RuNi₃Si₈ [Fmmm, #69], neutral missing Ni atom (site 2 of 2), supercell of 24 atoms | DFT-r2SCAN | electronic density of states near the Fermi level (within about 0.4 eV) 0.241 states/eV per atom
Ca₂Pd₃Si [R3̄m, #166] | r2SCAN+SOC | electronic density of states near the Fermi level (within about 0.4 eV) 0.342 states/eV per atom
Sr2Au [I4/mcm], Li substituting for Au, 1 in 8 | DFT (LDA) | electronic density of states near the Fermi level (within about 0.4 eV) 0.781 states/eV per atom
Y₆ZnTe₃S₂ [C2/m, #12] | DFT-PBEsol | electronic density of states near the Fermi level (within about 0.4 eV) 0.452 states/eV per atom
HfRh6Sb [P4/mmm], neutral C interstitial, 32-atom cell | r2SCAN-L | electronic density of states near the Fermi level (within about 0.4 eV) 0.684 states/eV per atom
La₃Co₂Ge₄ [C2/m, #12], Bi incorporated on the Ge sublattice (3-fold site), 1 out of 12 | DFT-r2SCAN | electronic density of states near the Fermi level (within about 0.4 eV) 0.648 states/eV per atom
Sc3Ag4Ge2 [P31m] | r2SCAN+rVV10 | electronic density of states near the Fermi level (within about 0.4 eV) 0.440 states/eV per atom
Pt₄Pd₃Ni [C2/m, #12] | DFT-r2SCAN | electronic density of states near the Fermi level (within about 0.4 eV) 1.206 states/eV per atom | electron spin polarization in an energy window around E_F -21.01 % | maximum local spin moment 1.172 μ_B
Ti4GeN2 [Cmcm], Sn substituting for Ge, 1 in 6 | TASK | electronic density of states near the Fermi level (within about 0.4 eV) 0.451 states/eV per atom
CaLaPd₄Ge₂ [P6̄m2, #187], Sn incorporated on the Ge sublattice, 1 out of 8 | DFT-HSE06 | electronic density of states near the Fermi level (within about 0.4 eV) 0.464 states/eV per atom
TiSnSSe₃, 2D slab | DFT-PBEsol | electronic density of states near the Fermi level (within about 0.4 eV) 0.257 states/eV per atom
CaLa₆Te₈ [I4/mmm, #139], neutral Ca-on-La antisite, supercell of 30 atoms | DFT-PBEsol (remark: doubtful) | electronic density of states near the Fermi level (within about 0.4 eV) 0.436 states/eV per atom